* α-cristobalite SiO2(101) with 4.9 single silanols per nm², etch step (*NH)2(*O)SiF + HF(g) + NH3(g) → (*NH)(*O)SiF2···*NH2 + NH3(g) (HF adding across the Si-N back bond, with NH3 as the proton's relay; NH in place of two of the site's O neighbours), 1.63 nm² cell: HSE06-D3(BJ)//r2SCAN+rVV10 (remark: r2SCAN+rVV10 missed its lab check on barriers; a higher saddle may lie on the way; the saddle covers only a later part of the step) activation barrier (from the adsorbed state) 0.64 eV, transition-state energy (relative to the separated reactants) -0.78 eV, overall barrier (largest rise from any state to a later one, desorption included) 0.99 eV